Simulation summary

Tl3InO6 (Ia-3) by HSE => energy of formation -0.8 eV per atom
LiVIr2 (Fm-3m) by r2SCAN+rVV10 => energy of formation -0.5 eV per atom
YTeCl (Pnma) by r²SCAN => energy of formation -2.0 eV per atom
Nb5N6 (Cmmm) by r²SCAN => energy of formation -1.2 eV per atom
MgInAlAs2Te (Cc) by r2SCAN+rVV10 => energy of formation -0.6 eV per atom
Ta2WAu (P4/nmm) by r²SCAN => energy of formation -0.1 eV per atom
HgBeO2 (P1) by r2SCAN+rVV10 => energy of formation -1.7 eV per atom
CsTi12Mo6N21 (P-31m) by r²SCAN => energy of formation -1.3 eV per atom
Cu(N2)(AsF6) (P212121) by r²SCAN => energy of formation -1.7 eV per atom
Pd3PtB2 (P21) by r²SCAN => energy of formation -0.3 eV per atom
orthorhombic perovskite barium hafnium sulfide by r²SCAN => energy of formation -2.1 eV per atom
Pt2HfS4 (C2/m) by r2SCAN+rVV10 => energy of formation -0.9 eV per atom
BeGa2O4 (Fd-3m) by r²SCAN => energy of formation -2.2 eV per atom
Cs2NaGdH6 (Fm-3m) by r²SCAN => energy of formation -0.3 eV per atom
SrCa2SiO5 (P21/c) by r²SCAN => energy of formation -3.3 eV per atom
Ti6Pd16Al7 (Fm-3m) by DFT-LDA => energy of formation -0.7 eV per atom
Tl3SrHgTa3O14 (R-3m) by r2SCAN+rVV10 => energy of formation -2.2 eV per atom
RbAlTe2 (I4/mcm) by r²SCAN => energy of formation -1.0 eV per atom
SrYGa2As3 (P3m1) by r²SCAN => energy of formation -1.0 eV per atom
GaSiS3 (P1) by r2SCANh => energy of formation -0.7 eV per atom
Mg8Ta3NbN12 (P1) by r²SCAN => energy of formation -1.3 eV per atom
MoO3 (molybdenum(VI) oxide) (Pc) by r2SCAN+U => energy of formation -1.9 eV per atom [experiment: MoO3 (molybdite, Pnma): formation enthalpy = -745.2 kJ/mol (298.15 K)]
ordered Rb0.75Li0.25Si (P213) by r2SCAN+rVV10 => energy of formation -0.1 eV per atom
Cu3TaTe4 (copper tantalum telluride) (P3m1) by r2SCAN+rVV10 => energy of formation -0.1 eV per atom
RbNbSe2 (R3m) by r2SCAN+rVV10 => energy of formation -1.2 eV per atom
NaSnP (R-3m) by r2SCAN+rVV10 => energy of formation -0.3 eV per atom
CaZr2ON2 (I4/mmm) by r²SCAN => energy of formation -2.3 eV per atom
TiTa6MoP8 (Cmm2) by GGA-PBEsol => energy of formation -1.0 eV per atom
BaCd4Al12Se9S12 (Cm) by r2SCAN+rVV10 => energy of formation -1.1 eV per atom
Ga2P2HCl (P21/m) by r2SCAN+rVV10 => energy of formation -0.6 eV per atom
CrGe2 (P6222), spin polarisation off by r²SCAN => energy of formation 0.2 eV per atom
NaSbSe2 (Fd-3m) by r²SCAN => energy of formation -0.7 eV per atom